Computed values

Within transition-state theory on rev-vdW-DF2//r2SCAN+rVV10, tetrakis(dimethylamido)hafnium adsorbed on a full inhibitor layer of (dimethylamino)trimethylsilane (bound by SiMe3(NMe2) → SiC5H14N* + ½ H2; 2.0 per nm²), less one molecule per cell, on bare Co(0001) slab (cell footprint 1.47 nm²) (remark: not checked against measurements; with estimated vibrations) is found to have a Arrhenius activation energy of molecular desorption (250 °C) of 0.90 eV, a log10 of the rate constant of molecular desorption in s⁻¹ (150 °C) of 8.3, a log10 of the rate constant of molecular desorption in s⁻¹ (250 °C) of 10.4 and a log10 of the rate constant of molecular desorption in s⁻¹ (350 °C) of 11.8.

A vacant oxygen site adjacent to nitrogen replacing oxygen (Va_O–N_O) in B4 ZnO (charge +2, spin 1/2, about Cs symmetry, nucleus: Zn with 1 N at 1.94 Å and 3 O at 1.98 Å, 1.94 Å from the atom with the most spin) was studied in DD-PBE0 on HSE06 geometries, where its quadrupole coupling eQVzz/h of ⁶⁷Zn equals -13.1 MHz and its net spin on the atom (in its Voronoi cell) equals 0.012 electrons.

Within r2SCAN ΔSCF on r2SCAN+rVV10 geometries, a surface O atom (bonded to 3 Hf, and to Hf of the adsorbate; 1.1 Å below the adsorbate-free surface's top heavy atom) beside intact adsorbed Hf(NMe2)4 on hydroxylated monoclinic HfO2(-111), with 2.3 terminal OH and 2.3 bridging OH per nm² (coverage 0.76 per nm²) (remark: its lab check passed, but had no case like this; at best metastable, as a reacted form is lower) is found to have a core-level O 1s binding energy (from the vacuum level of the adsorbate-free surface, calibrated to one measured line) of 535.17 eV, a core-level O 1s binding-energy shift (relative to the substrate's own line) of -0.03 eV, an initial-state part of the O 1s shift (relative to the substrate's own line) of 0.01 eV and a final-state (screening) part of the O 1s shift (relative to the substrate's own line) of -0.04 eV.

Within PBEsol ΔSCF on r2SCAN+rVV10 geometries, a surface Ru atom (bonded to 9 Ru, and to N of the adsorbate; 0.1 Å above the adsorbate-free surface's top heavy atom) beside intact adsorbed tBuNH2 on Ru(0001) (clean surface) (at a coverage of 0.99/nm²) (remark: its lab check passed, but had no case like this) is found to have a core-level Ru 3d5/2 binding energy (from the Fermi level, calibrated to one measured line) of 279.84 eV and a core-level Ru 3d5/2 binding-energy shift (relative to the substrate's own line) of -0.15 eV.

gaseous TaCl2Br3 (name: tribromodichlorotantalum) was studied in r2SCAN-D4//ωB97X-D3(BJ) (remark: not checked against measurements), where its vertical ionization energy equals 9.80 eV, its adiabatic ionization energy (the cation is rearranged) equals 9.27 eV, its vertical electron affinity equals 2.25 eV, its adiabatic electron affinity equals 2.47 eV and its anion vertical detachment energy equals 2.63 eV.

A Si atom (in Cl4HOSi2; bonded to 3 Cl and Si) of the adsorbed product of the step O-Si(SiCl3)Cl2* + H2O → O-Si(SiCl3)Cl(OH)* + HCl (earlier: Si2Cl6 binds at O-H and loses Cl as HCl; SiCl3 = trichlorosilyl) on a-InGaZnO4 with OH coverage of 6.9 nm⁻² (at a coverage of 0.86/nm²) was studied in PBEsol ΔSCF on r2SCAN+rVV10 geometries (remark: not checked against measurements; one small patch, and a learned potential made the glass; the surface is metastable, as it has a lower form; the product may have lower forms), where its core-level Si 2p3/2 binding-energy shift (relative to Si bonded to 3 Cl and Si in gaseous Si2Cl6) equals -1.47 eV.

Within ωB97X-D3(BJ), gaseous BCl2(NH3)⁻ (singlet, in loosely held pieces, anion of: amminedichloroboron) is found to have a zero-point energy of 1.071 eV, a lowest harmonic wavenumber of 41 cm-1 and a highest harmonic wavenumber of 3591 cm-1.

the gas-phase abstraction AlH(CH3)2 + Cl → AlH(CH2)(CH3) + HCl was studied in ωB97X-D3(BJ), where its Hirshfeld charge on the Al in the first product equals 0.52 e, its Cl-H distance (new bond in the second product) equals 1.28 Å, its Cl-H Mayer bond order (new bond in the second product) equals 0.99 and its Hirshfeld charge on the Cl in the second product equals -0.13 e.

Within r2SCAN+rVV10, a neutral C atom on Si's site in adsorbate-free Si(001)-(2×1) (cell cross-section 2.36 nm² parallel to the surface) is found to have a mean length of the C atom's bonds to the host (in the sixth atomic layer) of 2.01 Å and a mean length of the C atom's bonds to the host (in the ninth atomic layer) of 2.01 Å.

Within optB88-vdW//rev-vdW-DF2, the elementary step CHCHCHCHC(C)O* + * → CCHCHCHC(C)O* + H* on Ir(211) (remark: not checked against measurements) is found to have a reaction energy (each species adsorbed separately) of -0.11 eV.

Within rev-vdW-DF2//r2SCAN+rVV10, the reaction O-GaEt2* + H2O + H2O → O-GaEt(OH)* + C2H6 + H2O (co-reactant's ligand exchange; following O-H* + GaEt3 → O-GaEt2* + C2H6; the grafted Ga is bonded to one O and one OH of the surface) on α-cristobalite SiO2(101) surface with a single-silanol density of 4.9 nm⁻² (cell cross-section 1.63 nm² parallel to the surface) (remark: r2SCAN+rVV10 missed its lab check on barriers) is found to have an activation barrier (from the adsorbed state) of 1.01 eV, a transition-state energy (relative to the separated reactants) of -0.35 eV and a reverse barrier (from the adsorbed products) of 0.69 eV.

Within ωB97M-V//ωB97X-D3(BJ), gaseous NiI (name: nickel monoiodide) (remark: not checked against measurements; the double hybrid and the other functionals disagree; includes a large, rough spin-orbit shift) is found to have a vertical ionization energy of 8.59 eV.

AlH2(CH3)(a) → AlH2(a) + CH3(a) at the Al-terminated RuAl(100) surface was studied in RPBE//rev-vdW-DF2 (remark: this method puts whole depositions too far uphill), where its reaction energy (each species adsorbed separately) equals 0.42 eV.

Within DFT-PBEsol, an interstitial boron atom (B_i) in β-Si3N4 (net charge +1 e) (remark: its small supercell probably lowers the symmetry) is found to have a distance from B to N (the 4th nearest N) of 2.41 Å, a stretching force constant between B and N (the 4th nearest N) of -2.6 eV/Å², a distance from B to N (the 5th nearest N) of 2.50 Å and a stretching force constant between B and N (the 5th nearest N) of -2.6 eV/Å².

Within transition-state theory on optB88-vdW//r2SCAN+rVV10, Mo(CO)6 adsorbed on a full inhibitor layer of CF3COOH (bound by CF3COOH + OH* → C2O2F3* + H2O; 3.6 per nm²) on amorphous Al2O3 with 7.2×10¹⁴ OH/cm² (cell footprint 1.11 nm²) (remark: not checked against measurements; one patch of a glass that a learned potential made; the slab has a lower form; with estimated vibrations) is found to have a Arrhenius activation energy of molecular desorption (250 °C) of 0.68 eV, a log10 of the rate constant of molecular desorption in s⁻¹ (150 °C) of 8.3, a log10 of the rate constant of molecular desorption in s⁻¹ (250 °C) of 9.9 and a log10 of the rate constant of molecular desorption in s⁻¹ (350 °C) of 10.9.

Within harmonic transition-state theory on rev-vdW-DF2, Si–H bond scission in adsorbed SiH on Mo(110) with a Si precoverage of 14.3 × 10^14 cm⁻² (1.12 nm² of surface per periodic cell) (remark: this method missed its lab check on clean surfaces' barriers; the surface itself rearranges) is found to have a log10 of the forward rate constant in s⁻¹ (200 °C) of 9.7, a log10 of the forward rate constant in s⁻¹ (300 °C) of 10.2 and a log10 of the forward rate constant in s⁻¹ (400 °C) of 10.6.

Within transition-state theory on rev-vdW-DF2//r2SCAN+rVV10, the reaction [C4H10O3P]* + Ru(tmm)(CO)3 → [C4H10O3P]Ru(tmm)(CO)2* + CO (Ru(tmm)(CO)3 = tricarbonyl(trimethylenemethane)ruthenium) at a full inhibitor layer of butylphosphonic acid (bound by BuPO3H2 → PC4H10O3* + H*; 3.8 per nm²), less one molecule per cell, on clean C54-TiSi2(001) surface (A = 1.57 nm², P = 10 Pa) (remark: not checked against measurements; an unconfirmed saddle; the slab has a lower form; with estimated vibrations) is found to have a Arrhenius activation energy of the reaction from the adsorbed state (250 °C) of 1.75 eV, a log10 of the rate constant of the reaction from the adsorbed state in s⁻¹ (250 °C) of -5.4, a log10 of the reverse rate constant in s⁻¹ (250 °C) of 8.5 and a log10 of the reaction probability per collision (250 °C) of -18.9.

gaseous PH2(OtBu) (name: (tert-butoxy)phosphine) was studied in PBE0-D3(BJ)//ωB97X-D3(BJ) (remark: not checked against measurements), where its vertical ionization energy equals 9.30 eV and its adiabatic ionization energy equals 8.23 eV.

Hafnium replacing cobalt (Hf_Co) in FeSi-type CoSi was studied in DFT-r2SCAN (remark: not checked against measurements), where its lowest principal value of the elastic dipole (positive if it expands the crystal) equals 23.1 eV, its middle principal value of the elastic dipole (positive if it expands the crystal) equals 23.1 eV and its highest principal value of the elastic dipole (positive if it expands the crystal) equals 29.7 eV.

gaseous [ZnI2]2 was studied in PBE0-D3(BJ), where its shortest Zn-I distance (centre to ligand) equals 2.427 Å, its longest Zn-I distance (centre to ligand) equals 2.607 Å, its intrinsic atomic orbital charge on the central Zn equals 1.19 e, its Bader charge on the central Zn equals 0.82 e and its distance between the two central atoms equals 3.350 Å.

Within LDA on r2SCAN geometries, the intrinsic stacking fault on (111) in BN (space group F-43m) (with 10×10²⁰ free electrons per cm³) (remark: not checked against measurements) is found to have a fault energy of 253 mJ/m².

one Ne atom on free-standing monolayer 1T-HfS2 with one S vacancy in the upper face (in its physisorption well on the upper side) was studied in r2SCAN+rVV10, where its height above the sheet's mid-plane equals 2.12 Å, its lateral distance from the defect's centre equals 0.00 Å, its Bader charge of Ne equals -0.03 e, its shortest distance from the guest Ne to the sheet's Hf equals 3.34 Å, its largest displacement of an atom of the sheet equals 0.01 Å and its net spin moment equals 0.00 μB.

O at the Σ7 (111) twist grain boundary in fcc Cu (solute in interstitial positions, 2.58 per nm² of boundary area) was studied in r2SCAN + Landauer transport (remark: this method missed its lab check on pure metals' clean boundaries; the solute changed the boundary's structure; may not be converged), where its specific resistance added to the clean boundary's equals 0.315 fΩ m², its specific resistance equals 0.419 fΩ m², its mean electron reflection probability equals 31.8 % and its Landauer conductance per area equals 0.7602 ×10¹⁵ S/m².

wurtzite AlN alloyed with B and La at 4.17% and 4.17% of the cation sites, respectively (stress-free, Al44B2La2N48 SQS supercell, one configuration, monodomain) was studied in DFT-HSE06 (remark: not checked against measurements), where its piezoelectric constant e33 equals 1.57 C/m², its piezoelectric constant e31 equals -0.57 C/m², its piezoelectric constant e15 equals -0.40 C/m² and its piezoelectric constant e31,f of a clamped film equals -1.06 C/m².

Within RPBE ΔSCF on r2SCAN+rVV10 geometries, a C atom (bonded to 2 H and O, and to Ni of the surface) of intact adsorbed HCHO on clean (110) surface of NiAl (at a coverage of 1.08/nm²) (remark: not checked against measurements) is found to have a core-level C 1s binding-energy shift (relative to C bonded to 2 H and O in gaseous HCHO, after adding the adsorbate-free surface's work function) of -5.42 eV.

the gas-phase dissociation Et2O → CH3CH2OCH2CH2 + H (parent molecule: diethyl ether) was studied in CCSD(T)//ωB97X-D3(BJ) (remark: not checked against measurements), where its bond dissociation energy at 0 K equals 4.33 eV.

Within r2SCAN molecular dynamics, a lattice C atom given an initial recoil energy in cubic C (space group Fd-3m, No. 227) (primary knock-on atom with 4 bonds to C, given 61.6 eV of kinetic energy along [-0.04 -0.73 1], 35° from head-on with a bonded neighbor, aimed 0.4 Å wide of the C atom 2.5 Å ahead, one 184-atom simulation at 0 K) is found to have a number of vacant C sites left of 1, a number of atoms left out of place (interstitial, shifted or on another element's site) of 2, a number of atoms that took a like atom's site of 2 and a final distance of the struck atom from its site of 2.9 Å.

Within r2SCAN+rVV10, the reaction O-H* + Ru(EtCp)2 → O-Ru(EtCp)* + EtCpH (Ru(EtCp)2 = bis(ethylcyclopentadienyl)ruthenium) at a full inhibitor layer of ethanol (bound by EtOH + OH* → C2H5O* + H2O; 4.1 per nm²), less one molecule per cell, on amorphous TiO2 with 4.1×10¹⁴ OH/cm² (cell footprint 1.46 nm²) (remark: an unconfirmed saddle; one patch of a glass that a learned potential made) is found to have a reacting H-C distance at the transition state of 1.40 Å, a reacting Ru-O distance at the transition state of 2.11 Å, a reacting O-H distance at the transition state of 1.22 Å, a reacting Ru-C distance at the transition state (shortest of 5) of 2.17 Å and a reacting Ru-C distance at the transition state (longest of 5) of 3.20 Å.

a rutile TiO2 supercell (8 formula units) containing 1 oxygen vacancy and 1 Mg substituting for Ti (fully strained (110) epilayer on IrO2, lowest-energy configuration sampled, SG Cm, axes as in ideal rutile, a ≤ b) was studied in DFT-PBEsol (remark: not checked against measurements; functionals disagree on whether it's polar; for one orientation of the dopants; its symmetry isn't settled; undoped rutile TiO2 comes out much too soft; includes local shifts around the defects), where its mean polar displacement of Ti along a equals 0.008 Å, its mean polar displacement of Ti along b equals 0.008 Å and its mean polar displacement of Ti along c equals 0.201 Å.

Within HSE06 (relaxed in HSE06) + transition-state theory with r2SCAN prefactors, V_O in a-In-Ga-O (In:Ga = 1:5) (S7 (180-atom structural model)) (remark: a learned potential made the glass; not checked against measurements) is found to have a log10 of the defect's diffusivity in cm²/s (charge +2, at 100 °C) of -19.5, a log10 of the defect's diffusivity in cm²/s (charge +2, at 200 °C) of -16.0, a log10 of the defect's diffusivity in cm²/s (charge +2, at 300 °C) of -13.7 and a log10 of the defect's diffusivity in cm²/s (charge +2, at 400 °C) of -12.2.

Sn on Ga's site next to a vacancy of N in wurtzite GaN (space group P63mc) (net spin 1 μB at charge +1 and 0 μB at charge 0) was studied in DFT-r2SCAN (remark: this method missed its lab check), where its transition level above valence band (+1/0) equals 2.01 eV and its transition level below conduction band (+1/0) equals 0.35 eV.

Within HSE06 ΔSCF on r2SCAN geometries, an O atom (neighbours Zn at 1.93 Å (which has 4 O), Zn at 1.98 Å (4 O), Zn at 1.99 Å (4 O), Zn at 2.00 Å (4 O)) in amorphous In-Ga-Zn oxide (In:Ga:Zn = 1:3:2) (defect-free, quenched sample 7) (remark: not checked against measurements; a learned potential made the glass) is found to have a core-level O 1s binding-energy shift (relative to its element's mean in the defect-free film) of -0.50 eV.